Computed values

SiF3CH3 adsorbed on Ir(111) by detailed balance with unit sticking on r²SCAN+rVV10//rev-vdW-DF2 (remark: the same calculation in rev-vdW-DF2 missed its lab check on binding energies) → desorption rate constant at 200 °C, log10(k/s⁻¹) 11.3, desorption rate constant at 300 °C, log10(k/s⁻¹) 11.9, desorption rate constant at 400 °C, log10(k/s⁻¹) 12.3